Calculated properties

Crystal  Case  Functional  Remark  Result
amorphous SiO2  one H2O molecule, at one cell's lowest site, centred 1.93 Å from the nearest atom of the undisturbed glass, closest contact H to O 1.65 Å, at rest  r²SCAN+rVV10  a learned potential made the glass  QTAIM charge of the molecule -0.01 e; longest intramolecular bond length 0.987 angstrom; Δr_max of the host atoms 0.50 angstrom; E_strain (glass) 1.19 eV
porous low-k organosilicate glass (SiCOH) with two methyl groups per three Si atoms (simulated as Si₂₇C₁₈O₄₅H₅₄)  one HF molecule, at one cell's bottleneck, centred 2.18 Å from the nearest atom of the undisturbed glass, closest contact H to H 2.25 Å, at the transition state  r²SCAN+rVV10  the glass is a bond-switching model; a lower path may be missing  QTAIM charge of the molecule -0.02 e; molecular bond length 0.937 angstrom; Δr_max of the host atoms 0.56 angstrom; E_strain (glass) 0.08 eV